Computed values

In$_{2}$PAs (P3m1) by SevenNet-0 (machine-learned potential) (remark: without LO-TO splitting) => highest optical phonon frequency at Γ 308 1/cm
GeBi$_{2}$S$_{2}$Te$_{2}$, nanosheet by DFT (PBEsol) => frequency of the lowest Γ-point optical mode (negative values denote imaginary frequencies) 37.09 1/cm